DFT (PBEsol) run on RbO2F2 (space group No. 12) finished: mean atomic volume = 20.4 A^3/atom
DFT (PBEsol) run on CrCo5Ga4 (space group P4/mmm) finished: mean atomic volume = 11.4 A^3/atom
r2SCAN meta-GGA run on Ni2YSiP (space group No. 107) finished: mean atomic volume = 14.3 A^3/atom
HSE06 hybrid DFT run on Ir2HfSc (space group No. 71) finished: mean atomic volume = 17.0 A^3/atom
r2SCAN+SOC run on Mo4WNb2Ta (space group No. 10) finished: mean atomic volume = 16.4 A^3/atom
WC run on chalcopyrite-type SnZnSb2 finished: mean atomic volume = 31.9 A^3/atom
r2SCAN+D3(BJ)-ATM run on Mg2GeSiN4 (space group No. 31) finished: mean atomic volume = 11.0 A^3/atom
DFT (PBEsol) run on Au2NiLa (space group No. 63) finished: mean atomic volume = 19.1 A^3/atom
r2SCAN meta-GGA run on Nb4Ti (space group No. 12) finished: mean atomic volume = 17.8 A^3/atom
MACE-MPA-0 (machine-learned potential) run on Ca3InO (space group P63/mmc) finished: mean atomic volume = 24.6 A^3/atom
HSE06 hybrid DFT run on chalcopyrite In0.5Ga0.5As finished: mean atomic volume = 25.6 A^3/atom
MACE-MPA-0 (machine-learned potential) run on Ni6MgP4 (space group No. 187) finished: mean atomic volume = 11.9 A^3/atom
optB88-vdW run on HgCdAgBSe4 (space group No. 82) finished: mean atomic volume = 24.9 A^3/atom
HISS run on Ni4K2TeSe3 (space group No. 38) (remark: doubtful: it relaxed to a cell whose proportions differ from the given one's by over 8%) finished: mean atomic volume = 22.0 A^3/atom
r2SCAN meta-GGA run on InTeS2 (space group No. 166) finished: mean atomic volume = 25.6 A^3/atom
DFT (PBEsol) run on Pb3Sn4InCo4 (space group No. 38) finished: mean atomic volume = 18.6 A^3/atom
r2SCAN+D3(BJ) run on SrLa2SnO6 (space group P21/c) finished: mean atomic volume = 15.5 A^3/atom
SevenNet-0 (machine-learned potential) run on Cd2HgTe3 (space group Cc) finished: mean atomic volume = 36.6 A^3/atom
r2SCAN+D3(BJ)-ATM+SOC run on WTa3 (space group No. 123) finished: mean atomic volume = 17.3 A^3/atom
PET-OMat-S (machine-learned potential) run on RhBa4As (space group No. 2) finished: mean atomic volume = 49.3 A^3/atom
HSE03 run on CuLiBaAs2 (space group No. 129) finished: mean atomic volume = 21.0 A^3/atom
r2SCAN meta-GGA run on Al2In2PSb2As (space group No. 35) finished: mean atomic volume = 28.0 A^3/atom
SevenNet-0 (machine-learned potential) run on ordered Ta0.2Nb0.8 (space group No. 87) finished: mean atomic volume = 18.3 A^3/atom
DFT (PBEsol) run on Y4ScSe4 (space group I4/m) finished: mean atomic volume = 23.9 A^3/atom